Computed values

| compound | theory | remark | result |
|---|---|---|---|
| amorphous tantalum yttrium oxide (Y/(Ta+Y) = 0.42) | r²SCAN | a learned potential made the glass | static dielectric constant 18.5 |
| amorphous HfAlON (25.7 at.% Hf, 10.5 at.% Al, 57.5 at.% O and 6.4 at.% N) | r2SCAN+rVV10 | a learned potential made the glass | density 8.331 g/cm³; Young's modulus 169 GPa; mean coordination of the cations 5.88; mean bond length 2.050 Å; formation energy -3.38 eV/atom |
| amorphous silicon boron strontium zirconium oxide (B/(Si+B+Sr+Zr) = 0.26, Sr/(Si+B+Sr+Zr) = 0.14, Zr/(Si+B+Sr+Zr) = 0.1) | r2SCAN with HSE06's shift | a learned potential made the glass | calculated Tauc gap 6.13 eV; refractive index at 633 nm 1.576 |
| amorphous Hf59Si22Ta13La6 oxide | r2SCAN with HSE06's shift | a learned potential made the glass | calculated Tauc gap 5.36 eV; refractive index at 633 nm 1.970 |
| amorphous zinc tin gallium oxide (Sn/(Zn+Sn+Ga) = 0.2, Ga/(Zn+Sn+Ga) = 0.06) | r²SCAN | a learned potential made the glass | static dielectric constant 13.5 |
| amorphous Se-Ag-As (15 at.% Ag and 6 at.% As, balance Se) | r2SCAN+rVV10 | a learned potential made the glass | density 5.148 g/cm³; Young's modulus 20.8 GPa; mean coordination 2.86; mean bond length 2.529 Å; formation energy 0.0568 eV/atom |
| amorphous hafnium tantalum aluminum oxide (Ta/(Hf+Ta+Al) = 0.22, Al/(Hf+Ta+Al) = 0.19) | r²SCAN | a learned potential made the glass | static dielectric constant 17.0 |
| amorphous Te-Ge-Se (40 at.% Ge and 10.8 at.% Se, balance Te) | r2SCAN+D3 | a learned potential made the glass | formation energy 0.00948 eV/atom |